Relaxed structures from a DFT study of W substituting for Ru at the coincidence interface of RuAl(110) with Si-terminated 3C-SiC(111)

They can include metastable forms and reference structures, such as a clean host or a free molecule. Learned potentials proposed many of the starting structures, and made any amorphous part.

A slab (Al78C80Ru77Si80W, net moment 10.3 μB), relaxed in r2SCAN with the first 66 atoms held:
316
Lattice="-8.9482 8.4365 0 -5.9655 -12.6547 0 0 0 33.66" pbc="T T F"
Si -3.815 -3.89 14.043
Si -0.074 -0.059 14.044
Si -10.504 2.497 14.022
Si -5.266 -9.76 14.102
Si -7.515 -7.658 14.121
Si -4.512 -6.818 14.068
Si -9.772 -5.571 14.098
Si -6.78 -4.674 14.054
Si -11.979 -3.455 14.092
Si -9.026 -2.583 14.074
Si -6.049 -1.75 14.074
Si -3.044 -0.958 14.117
Si -11.249 -0.465 14.066
Si -8.294 0.38 14.081
Si -5.274 1.254 14.079
Si -2.323 2.077 14.072
Si -7.533 3.328 14.097
Si -4.564 4.195 14.066
Si -9.776 5.386 14.07
Si -6.815 6.277 14.053
C -4.012 -8.504 14.644
C -8.513 -4.281 14.636
C -10.742 -2.168 14.622
C -6.299 4.602 14.642
C -7.003 -9.369 14.675
C -9.242 -7.257 14.709
C -3.278 -5.556 14.661
C -11.516 -5.171 14.701
C -5.529 -3.414 14.696
C -2.553 -2.675 14.686
C -7.768 -1.312 14.749
C -4.812 -0.457 14.726
C -10.011 0.809 14.672
C -7.011 1.589 14.706
C -4.04 2.533 14.726
C -9.258 3.713 14.658
C -8.579 6.693 14.696
C -6.235 -6.356 14.803
C -13.73 -3.068 14.751
C -1.851 0.372 14.762
Ru -6.372 -0.106 16.366
Ru -6.388 -4.475 16.504
Ru -9.369 -4.341 16.546
Ru -3.488 -0.151 16.487
Ru -0.463 -0.214 16.475
Ru -9.481 -8.559 16.567
Ru -6.478 -8.618 16.611
Ru -12.351 -4.352 16.628
Ru -3.326 -4.41 16.563
Ru -9.439 -0.077 16.608
Al -11.008 1.851 16.601
Al -7.975 -6.51 16.725
Al -10.937 -6.439 16.668
Al -4.968 -2.362 16.663
Al -13.923 -2.303 16.742
Al -2.024 -2.256 16.685
Al -10.909 -2.214 16.676
Al -7.884 -2.237 16.699
Ru -12.575 -0.149 16.739
Al -7.847 1.945 16.654
Al -4.851 2.02 16.721
Ru -6.439 4.141 16.685
Al -7.944 6.161 16.658
Al -7.885 -10.7 16.758
Al -4.991 -6.472 16.762
Ru -9.382 3.953 16.754
Si -5.338 -9.702 6.505
Si -7.564 -7.611 6.519
Si -4.591 -6.765 6.51
Si -9.779 -5.51 6.52
Si -6.808 -4.667 6.521
Si -3.834 -3.812 6.505
Si -9.023 -2.555 6.514
Si -6.063 -1.706 6.511
Si -3.094 -0.865 6.515
Si -11.295 -0.419 6.507
Si -0.131 -0.042 6.513
Si -8.303 0.4 6.506
Si -5.321 1.243 6.515
Si -2.344 2.081 6.515
Si -10.543 2.509 6.501
Si -7.565 3.346 6.508
Si -4.574 4.193 6.519
Si -9.809 5.456 6.513
Si -6.839 6.286 6.514
Si -12.04 -3.395 6.851
C -7.062 -9.308 7.13
C -4.079 -8.464 7.121
C -9.297 -7.198 7.138
C -6.317 -6.359 7.139
C -3.332 -5.513 7.108
C -11.534 -5.098 7.105
C -8.546 -4.247 7.134
C -5.566 -3.402 7.125
C -13.781 -2.98 7.093
C -2.586 -2.558 7.128
C -10.78 -2.133 7.095
C -7.798 -1.291 7.132
C -4.82 -0.448 7.135
C -1.842 0.392 7.14
C -10.038 0.814 7.123
C -7.056 1.657 7.126
C -4.071 2.502 7.135
C -9.296 3.766 7.12
C -6.311 4.609 7.123
C -8.556 6.716 7.133
Si -7.055 -9.307 9.033
Si -4.072 -8.467 9.028
Si -9.287 -7.205 9.039
Si -6.307 -6.364 9.038
Si -3.326 -5.519 9.012
Si -8.535 -4.254 9.041
Si -5.557 -3.409 9.026
Si -2.583 -2.567 9.027
Si -7.788 -1.297 9.032
Si -4.815 -0.454 9.035
Si -1.84 0.384 9.039
Si -10.035 0.813 9.023
Si -7.051 1.653 9.026
Si -4.067 2.498 9.037
Si -9.293 3.757 9.021
Si -6.312 4.599 9.026
Si -8.555 6.705 9.037
Si -11.528 -5.102 9.067
Si -13.776 -2.983 9.06
Si -10.773 -2.138 9.063
C -6.555 -11.005 9.649
C -11.028 -6.79 9.648
C -5.056 -5.104 9.639
C -13.27 -4.681 9.648
C -2.078 -4.262 9.636
C -12.514 -1.73 9.646
C -9.524 -0.882 9.638
C -11.771 1.224 9.634
C -8.784 2.065 9.641
C -5.801 2.912 9.646
C -8.043 5.013 9.647
C -8.781 -8.895 9.661
C -5.802 -8.059 9.658
C -8.041 -5.947 9.662
C -10.274 -3.838 9.66
C -7.288 -2.992 9.652
C -4.313 -2.146 9.654
C -1.337 -1.307 9.659
C -6.545 -0.036 9.657
C -3.565 0.803 9.664
Si -5.049 -5.112 11.534
Si -2.075 -4.268 11.533
Si -9.524 -0.885 11.546
Si -11.764 1.212 11.535
Si -8.776 2.058 11.541
Si -5.797 2.916 11.546
Si -8.044 5.001 11.55
Si -6.545 -11.003 11.556
Si -8.778 -8.89 11.566
Si -5.79 -8.066 11.565
Si -11.029 -6.794 11.555
Si -8.032 -5.955 11.564
Si -13.264 -4.684 11.553
Si -10.27 -3.843 11.575
Si -7.284 -2.996 11.551
Si -4.31 -2.156 11.552
Si -12.502 -1.734 11.561
Si -1.335 -1.32 11.559
Si -6.543 -0.034 11.559
Si -3.561 0.801 11.565
C -3.81 -3.849 12.146
C -11.251 -0.473 12.144
C -10.515 2.471 12.134
C -5.283 -9.77 12.176
C -7.514 -7.635 12.196
C -4.548 -6.798 12.164
C -9.774 -5.544 12.182
C -6.776 -4.695 12.159
C -12.014 -3.436 12.172
C -9.008 -2.576 12.166
C -6.039 -1.73 12.176
C -3.068 -0.897 12.201
C -0.092 -0.045 12.161
C -8.276 0.367 12.167
C -5.287 1.23 12.178
C -2.311 2.06 12.175
C -7.527 3.307 12.17
C -4.55 4.177 12.154
C -9.775 5.424 12.16
C -6.809 6.278 12.155
Ru -6.448 -10.725 18.744
Al -7.954 -8.584 18.709
Ru -12.399 -6.478 18.738
Ru -3.46 -6.506 18.741
Ru -9.439 -6.447 18.729
Al -13.897 -4.377 18.739
Al -7.912 -4.361 18.675
Al -4.936 -4.38 18.678
Ru -9.408 -2.262 18.694
Ru -6.423 -2.259 18.67
Ru -12.411 -2.235 18.726
Ru -3.475 -2.239 18.696
Al -10.87 -0.156 18.742
Al -4.961 -0.154 18.696
Al -1.944 -0.174 18.728
Al -7.918 -0.147 18.705
Ru -3.436 1.928 18.744
Ru -9.437 2.002 18.667
Ru -6.42 1.952 18.694
Al -4.902 4.068 18.746
Ru -9.422 6.147 18.677
Al -5.025 -8.595 18.828
Ru -6.464 -6.476 18.765
Al -10.94 -4.347 18.761
Al -10.99 4.079 18.791
Al -7.882 4.072 18.832
Ru -9.417 -8.59 20.839
Al -10.918 -6.471 20.844
Ru -12.419 -4.373 20.846
Ru -9.408 -4.359 20.829
Ru -6.44 -4.358 20.81
Ru -3.49 -4.369 20.841
Al -10.902 -2.259 20.824
Al -7.926 -2.252 20.814
Al -4.956 -2.253 20.824
Al -1.971 -2.268 20.82
Ru -3.455 -0.162 20.834
Ru -0.471 -0.168 20.832
Ru -9.417 -0.139 20.83
Ru -6.443 -0.15 20.809
Al -4.948 1.947 20.837
Al -10.904 1.965 20.828
Al -7.936 1.963 20.815
Ru -9.429 4.067 20.844
Al -7.929 6.164 20.833
Al -7.92 -10.713 20.869
Ru -6.474 -8.595 20.874
Al -7.938 -6.474 20.862
Al -4.964 -6.489 20.864
Al -13.911 -2.256 20.856
Ru -12.395 -0.147 20.851
Ru -6.411 4.058 20.865
Al -4.94 -8.587 22.937
Ru -9.433 -6.477 22.946
Ru -3.447 -6.474 22.943
Al -10.908 -4.367 22.924
Al -7.923 -4.373 22.939
Al -4.966 -4.376 22.948
Ru -12.396 -2.26 22.936
Ru -9.419 -2.253 22.948
Ru -6.445 -2.261 22.942
Ru -3.461 -2.264 22.947
Al -4.96 -0.155 22.929
Al -1.965 -0.151 22.946
Al -7.929 -0.149 22.932
Ru -3.469 1.951 22.947
Al -10.913 4.066 22.936
Al -7.931 4.065 22.941
Ru -9.426 6.174 22.945
Ru -6.44 -10.666 23.019
Al -7.953 -8.592 22.964
Ru -12.409 -6.483 22.961
Ru -6.445 -6.516 23.014
Al -13.907 -4.368 22.95
Al -10.928 -0.149 22.965
Ru -9.422 1.955 22.951
Ru -6.441 1.96 22.952
Al -4.923 4.066 22.981
Al -8.042 -6.381 25.03
Al -4.844 -6.368 25.029
Ru -12.379 -4.419 25.031
Ru -9.446 -4.322 25.032
Ru -3.429 -4.321 25.038
Al -13.786 -2.367 25.026
Ru -9.43 -0.151 25.032
Ru -3.49 -0.202 25.039
Ru -6.446 -0.146 25.033
Al -2.078 1.852 25.035
Ru -9.419 4.059 25.036
Ru -6.438 4.064 25.039
Ru -9.331 -8.596 25.102
Al -10.892 -6.505 25.066
Ru -6.445 -4.386 25.063
Al -7.92 -2.252 25.056
Al -4.986 -2.274 25.055
Al -10.935 -2.235 25.056
Al -1.935 -2.249 25.057
Ru -12.515 -0.144 25.092
Ru -0.477 -0.136 25.064
Al -10.92 1.954 25.055
Al -7.932 1.956 25.056
Al -4.947 1.958 25.059
Al -7.948 6.167 25.061
W -6.43 -8.591 25.405
Ru -6.438 -10.402 27.004
Ru -6.442 -6.774 27.003
Ru -12.422 -6.453 27.146
Al -10.915 -4.371 27.139
Al -7.924 -4.415 27.114
Al -4.947 -4.394 27.114
Al -13.905 -4.329 27.11
Ru -9.409 -2.292 27.143
Ru -3.463 -2.26 27.134
Al -10.869 -0.162 27.128
Al -7.947 -0.166 27.117
Al -4.984 -0.186 27.132
Al -1.972 -0.13 27.117
Ru -6.45 1.936 27.149
Ru -9.42 1.975 27.145
Al -10.886 4.102 27.13
Al -7.923 4.078 27.121
Al -4.997 4.071 27.139
Ru -9.451 -6.456 27.183
Ru -3.411 -6.441 27.171
Ru -12.38 -2.285 27.176
Ru -6.453 -2.288 27.173
Ru -3.506 1.915 27.179
Ru -9.415 6.203 27.173
Al -8.233 -8.601 27.501
Al -4.647 -8.578 27.508

A slab (Al78C80Ru77Si80W, net moment 10.1 μB), relaxed in r2SCAN with the first 66 atoms held:
316
Lattice="-8.9482 8.4365 0 -5.9655 -12.6547 0 0 0 33.66" pbc="T T F"
Si -3.815 -3.89 14.043
Si -0.074 -0.059 14.044
Si -10.504 2.497 14.022
Si -5.266 -9.76 14.102
Si -7.515 -7.658 14.121
Si -4.512 -6.818 14.068
Si -9.772 -5.571 14.098
Si -6.78 -4.674 14.054
Si -11.979 -3.455 14.092
Si -9.026 -2.583 14.074
Si -6.049 -1.75 14.074
Si -3.044 -0.958 14.117
Si -11.249 -0.465 14.066
Si -8.294 0.38 14.081
Si -5.274 1.254 14.079
Si -2.323 2.077 14.072
Si -7.533 3.328 14.097
Si -4.564 4.195 14.066
Si -9.776 5.386 14.07
Si -6.815 6.277 14.053
C -4.012 -8.504 14.644
C -8.513 -4.281 14.636
C -10.742 -2.168 14.622
C -6.299 4.602 14.642
C -7.003 -9.369 14.675
C -9.242 -7.257 14.709
C -3.278 -5.556 14.661
C -11.516 -5.171 14.701
C -5.529 -3.414 14.696
C -2.553 -2.675 14.686
C -7.768 -1.312 14.749
C -4.812 -0.457 14.726
C -10.011 0.809 14.672
C -7.011 1.589 14.706
C -4.04 2.533 14.726
C -9.258 3.713 14.658
C -8.579 6.693 14.696
C -6.235 -6.356 14.803
C -13.73 -3.068 14.751
C -1.851 0.372 14.762
Ru -6.372 -0.106 16.366
Ru -6.388 -4.475 16.504
Ru -9.369 -4.341 16.546
Ru -3.488 -0.151 16.487
Ru -0.463 -0.214 16.475
Ru -9.481 -8.559 16.567
Ru -6.478 -8.618 16.611
Ru -12.351 -4.352 16.628
Ru -3.326 -4.41 16.563
Ru -9.439 -0.077 16.608
Al -11.008 1.851 16.601
Al -7.975 -6.51 16.725
Al -10.937 -6.439 16.668
Al -4.968 -2.362 16.663
Al -13.923 -2.303 16.742
Al -2.024 -2.256 16.685
Al -10.909 -2.214 16.676
Al -7.884 -2.237 16.699
Ru -12.575 -0.149 16.739
Al -7.847 1.945 16.654
Al -4.851 2.02 16.721
Ru -6.439 4.141 16.685
Al -7.944 6.161 16.658
Al -7.885 -10.7 16.758
Al -4.991 -6.472 16.762
Ru -9.382 3.953 16.754
Si -5.338 -9.701 6.505
Si -7.564 -7.611 6.519
Si -4.591 -6.765 6.51
Si -9.779 -5.51 6.52
Si -6.808 -4.667 6.521
Si -3.834 -3.812 6.505
Si -9.023 -2.555 6.514
Si -6.063 -1.706 6.511
Si -3.094 -0.865 6.515
Si -11.295 -0.419 6.507
Si -0.131 -0.042 6.513
Si -8.303 0.4 6.506
Si -5.321 1.243 6.515
Si -2.344 2.081 6.515
Si -10.543 2.509 6.501
Si -7.565 3.346 6.508
Si -4.574 4.193 6.519
Si -9.809 5.456 6.513
Si -6.838 6.286 6.514
Si -12.04 -3.395 6.851
C -7.062 -9.308 7.13
C -4.078 -8.464 7.121
C -9.297 -7.198 7.138
C -6.317 -6.359 7.139
C -3.332 -5.513 7.109
C -11.534 -5.098 7.105
C -8.546 -4.247 7.134
C -5.566 -3.402 7.125
C -13.781 -2.98 7.093
C -2.586 -2.558 7.128
C -10.78 -2.133 7.096
C -7.798 -1.291 7.132
C -4.82 -0.448 7.136
C -1.841 0.392 7.14
C -10.038 0.814 7.123
C -7.056 1.657 7.126
C -4.071 2.502 7.135
C -9.296 3.766 7.12
C -6.311 4.609 7.123
C -8.556 6.716 7.133
Si -7.054 -9.307 9.033
Si -4.072 -8.467 9.028
Si -9.287 -7.205 9.039
Si -6.307 -6.364 9.038
Si -3.326 -5.52 9.012
Si -8.535 -4.254 9.041
Si -5.557 -3.409 9.026
Si -2.583 -2.567 9.027
Si -7.787 -1.297 9.032
Si -4.814 -0.454 9.035
Si -1.84 0.384 9.039
Si -10.035 0.813 9.023
Si -7.051 1.653 9.026
Si -4.067 2.498 9.037
Si -9.293 3.757 9.021
Si -6.312 4.599 9.026
Si -8.555 6.705 9.037
Si -11.528 -5.102 9.067
Si -13.776 -2.983 9.06
Si -10.773 -2.138 9.063
C -6.555 -11.005 9.649
C -11.028 -6.79 9.648
C -5.056 -5.104 9.639
C -13.27 -4.681 9.648
C -2.078 -4.262 9.636
C -12.514 -1.73 9.646
C -9.524 -0.883 9.638
C -11.771 1.224 9.634
C -8.784 2.065 9.641
C -5.801 2.912 9.646
C -8.043 5.013 9.647
C -8.781 -8.895 9.661
C -5.801 -8.06 9.658
C -8.041 -5.947 9.662
C -10.274 -3.838 9.66
C -7.288 -2.992 9.652
C -4.313 -2.146 9.654
C -1.337 -1.307 9.659
C -6.545 -0.036 9.657
C -3.565 0.803 9.664
Si -5.049 -5.112 11.534
Si -2.075 -4.268 11.533
Si -9.524 -0.886 11.546
Si -11.764 1.212 11.535
Si -8.776 2.057 11.541
Si -5.797 2.916 11.546
Si -8.044 5.001 11.55
Si -6.544 -11.003 11.556
Si -8.778 -8.89 11.566
Si -5.79 -8.066 11.565
Si -11.029 -6.794 11.555
Si -8.032 -5.955 11.564
Si -13.264 -4.684 11.553
Si -10.27 -3.843 11.575
Si -7.284 -2.996 11.551
Si -4.31 -2.156 11.552
Si -12.502 -1.734 11.561
Si -1.335 -1.32 11.559
Si -6.543 -0.034 11.559
Si -3.561 0.801 11.565
C -3.81 -3.849 12.146
C -11.251 -0.473 12.144
C -10.515 2.471 12.134
C -5.283 -9.77 12.176
C -7.514 -7.635 12.196
C -4.548 -6.798 12.164
C -9.774 -5.544 12.182
C -6.776 -4.695 12.159
C -12.014 -3.436 12.172
C -9.008 -2.576 12.166
C -6.039 -1.73 12.176
C -3.068 -0.897 12.201
C -0.092 -0.045 12.161
C -8.276 0.367 12.167
C -5.286 1.23 12.178
C -2.311 2.06 12.175
C -7.527 3.307 12.17
C -4.55 4.177 12.154
C -9.775 5.423 12.16
C -6.809 6.278 12.155
Ru -6.448 -10.726 18.744
Al -7.955 -8.586 18.709
Ru -12.405 -6.478 18.733
Ru -3.46 -6.506 18.736
Ru -9.44 -6.446 18.725
Al -13.897 -4.377 18.742
Al -7.91 -4.36 18.684
Al -4.94 -4.378 18.684
Ru -9.409 -2.263 18.697
Ru -6.422 -2.255 18.67
Ru -12.409 -2.236 18.727
Ru -3.474 -2.239 18.7
Al -10.872 -0.158 18.746
Al -4.961 -0.154 18.698
Al -1.945 -0.174 18.73
Al -7.912 -0.148 18.703
Ru -3.438 1.926 18.744
Ru -9.432 1.999 18.659
Ru -6.418 1.95 18.697
Al -4.901 4.066 18.749
Ru -9.424 6.148 18.68
Al -5.024 -8.597 18.829
Ru -6.464 -6.479 18.757
Al -10.94 -4.347 18.761
Al -10.989 4.079 18.793
Al -7.884 4.071 18.832
Ru -9.411 -8.591 20.844
Al -10.94 -6.476 20.814
Al -7.935 -6.47 20.844
Al -4.97 -6.488 20.846
Ru -9.418 -4.361 20.838
Ru -6.438 -4.357 20.823
Ru -3.485 -4.373 20.847
Al -13.906 -2.258 20.849
Al -10.908 -2.255 20.836
Al -7.917 -2.258 20.815
Al -4.957 -2.257 20.83
Al -1.974 -2.269 20.831
Ru -3.459 -0.162 20.837
Ru -0.471 -0.171 20.834
Ru -9.405 -0.145 20.824
Ru -6.439 -0.148 20.813
Al -10.88 1.959 20.794
Al -7.937 1.961 20.815
Al -7.928 6.164 20.833
Al -7.929 -10.718 20.864
Ru -6.475 -8.603 20.877
Ru -12.417 -4.371 20.851
Ru -12.399 -0.146 20.858
Al -4.939 1.95 20.851
Ru -9.429 4.068 20.852
Ru -6.419 4.054 20.863
Ru -9.48 -6.479 22.892
Ru -3.399 -6.478 22.884
Ru -12.421 -2.256 22.95
Ru -9.401 -2.265 22.941
Al -10.899 -0.17 22.947
Al -7.934 -0.154 22.942
Al -4.954 -0.152 22.942
Al -1.965 -0.161 22.948
Ru -6.45 1.952 22.95
Ru -9.416 6.173 22.95
Ru -6.441 -10.693 22.989
Al -7.933 -8.591 22.988
Al -4.963 -8.584 22.964
Ru -12.404 -6.482 22.965
Ru -6.446 -6.48 22.964
Al -13.895 -4.371 22.958
Al -10.916 -4.352 22.951
Al -7.918 -4.374 22.954
Al -4.969 -4.373 22.966
Ru -6.44 -2.27 22.971
Ru -3.473 -2.261 22.959
Ru -3.447 1.948 22.972
Ru -9.424 1.959 22.956
Al -4.941 4.047 22.968
Al -10.917 4.083 22.957
Al -7.93 4.064 22.953
Al -8.116 -6.483 24.866
Al -4.767 -6.476 24.857
Al -10.911 -2.263 25.012
Ru -9.433 -0.154 25.045
Ru -6.453 -0.151 25.035
Ru -3.46 -0.157 25.041
Ru -0.466 -0.159 25.041
Ru -9.427 4.069 25.048
Ru -6.437 4.058 25.05
Al -7.915 -10.702 25.097
Ru -9.414 -8.614 25.079
Al -10.908 -6.489 25.08
Ru -12.393 -4.374 25.05
Ru -9.411 -4.356 25.06
Ru -3.468 -4.349 25.066
Al -13.899 -2.265 25.08
Al -7.926 -2.263 25.072
Al -4.97 -2.264 25.086
Al -1.957 -2.257 25.053
Ru -12.415 -0.167 25.06
Al -4.962 1.947 25.058
Al -10.92 1.963 25.073
Al -7.946 1.958 25.071
Al -7.919 6.169 25.076
Ru -6.436 -8.405 25.267
Ru -6.445 -4.557 25.261
W -6.438 -6.482 26.881
Al -10.866 -4.456 27.142
Al -13.87 -4.398 27.139
Al -4.991 -0.176 27.131
Al -10.959 -0.073 27.139
Al -7.959 -0.131 27.135
Al -1.928 -0.132 27.133
Al -10.939 4.064 27.14
Al -7.933 4.064 27.127
Al -4.929 4.062 27.148
Ru -6.406 -10.732 27.181
Al -4.823 -8.756 27.242
Ru -12.373 -6.505 27.172
Ru -9.194 -6.502 27.17
Ru -3.686 -6.463 27.162
Al -8.053 -4.211 27.241
Al -4.853 -4.186 27.243
Ru -12.317 -2.331 27.151
Ru -9.507 -2.199 27.15
Ru -6.474 -2.232 27.176
Ru -3.406 -2.188 27.164
Ru -3.512 1.88 27.171
Ru -9.457 1.978 27.166
Ru -6.452 1.955 27.155
Ru -9.416 6.171 27.155
Al -8.027 -8.779 27.253
